Calculated properties

| compound | symmetry | case | measured | functional | remark | result |
|---|---|---|---|---|---|---|
| titanium dioxide-II | - | - | TiO2 (rutile, P42/mnm): highest zone-centre phonon 24.78 THz, or 826.6 cm⁻¹ (B2g mode, Raman scattering) | DFT-PBEsol | without LO-TO splitting | highest zone-center phonon frequency 804 cm-1 |
| PbCdSeTe | R3m | - | - | DFT (LDA) | - | volume 26.8 Å³/atom |
| Co4GeSi3 | P21 | [001] axis strained uniaxially by +1% | - | DFT-PBEsol | doubtful | density of states within about 0.4 eV of the Fermi level 0.374 states/eV per atom |
| Cu2IrGa | Fm-3m | at 10 gigapascals | - | DFT (LDA) | - | density of states within about 0.2 eV of the Fermi level 0.429 states/eV per atom; mean Fermi velocity 7.060 10⁵ m/s |
| Al4P2AsSb | P-42m | - | - | GW (G0W0 from PBE) | - | calculated band gap 1.13 eV |
| Mo4SSe7 | Cm | [010] axis strained uniaxially by -1.6% | - | PBE+D3(BJ) | - | lattice constant a 26.01 Å; lattice constant b 3.209 Å; lattice constant c 5.665 Å; density 6.969 g/cm³; mean distance to the nearest neighbour 2.489 Å; shortest distance from S to its first shell of neighbours 2.400 Å |
| PdNiTe4 | P2/m | biaxial ε∥ = +3%, (001) plane | - | PBE+D3(BJ) | - | density of states within about 0.2 eV of the Fermi level 0.507 states/eV per atom; energy relative to the unstrained cell 12.85 meV/atom; mean in-plane stress, positive in tension 2.897 GPa |
| CuBiS2 | P4/mmm | on the lattice of NaBiS2 | unstrained CuBiS2 (Pnma): band gap 1.65 eV | DFT-r2SCAN | - | calculated band gap 0.00 eV |